First-principles data

rhombohedral LaAlO3 (space group R-3c)
functional: GGA-PBE
effective mass of electrons: 0.97 mₑ

gamma-indium monoselenide, neutral In vacancy defect (Vac_In) (site 2 of 2), 28-atom simulation cell, -0.5% equibiaxial strain parallel to (0001)
functional: r2SCAN+D3(BJ)
calculated maximum gap around the Fermi energy: 1.048 eV
calculated E_gap (HOMO-LUMO): 0.000 eV
expt.: undoped InSe (rhombohedral, R3m): band gap = 1.32 eV (indirect)

half-Heusler InLiSn, (110) surface, 11.8 Å thick film
functional: GGA-PBEsol
surface formation energy: 0.6 J/m^2

niobium phosphide (space group I41md, tetragonal), (110) surface, 4.7 Å thick film
functional: GGA-PBE
WF: 4.7 eV

strontium tin titanium oxide Sr2SnTiO6 (space group P4/mmm, tetragonal)
functional: GW (G₀W₀@PBE)
calculated E_gap: 4.7 eV

Tl4C2TeS (space group R3m)
functional: r2SCAN+D3(BJ)+SOC
remark: doubtful: it includes the strain energy of another functional's geometry
E_f: 0.8 eV per atom

tantalum molybdenum nitride TaMoN2 (space group P3m1, trigonal), (11-20) surface, 9.2 Å thick film
functional: GGA-PBEsol
nearest-neighbor distance averaged over all atoms: 1.978 Å
slab thickness d between the centres of the outermost atoms: 8.236 Å
shortest interatomic distance: 1.905 Å

ordered AlP0.8As0.2 (space group R3m, rhombohedral), Se atom occupying an As lattice site (Se_As), site fraction 1/4
functional: DFT-LDA
lattice parameter along the a axis: 3.876 Å
lattice constant c: 47.34 Å
average nearest-neighbor distance at the 4-coordinate dopant site: 2.501 Å
volume change per atom: -0.330 %